Simulation summary

Calculations on Be on C's site in 3C-SiC (F-43m) (neutral, 2 unpaired electrons, 1e20 defects/cm³) with PBEsol (partly with r2SCAN force constants) + T-matrix and Boltzmann transport (remark: the same calculation in r2SCAN missed its lab check; leaves out scattering by the defect's spin or reorientation; from a small supercell, whose images affect the defect strongly) yield a mean phonon-defect scattering rate from the force-constant change alone (2 THz) of 3.8 ns⁻¹, a mean phonon-defect scattering rate from the force-constant change alone (3 THz) of 68 ns⁻¹, a mean phonon-defect scattering rate from the force-constant change alone (4 THz) of 290 ns⁻¹, a mean phonon-defect scattering rate from the force-constant change alone (6 THz) of 210 ns⁻¹, a mean phonon-defect scattering rate from the force-constant change alone (8 THz) of 190 ns⁻¹ and a mean phonon-defect scattering rate from the force-constant change alone (12 THz) of 140 ns⁻¹.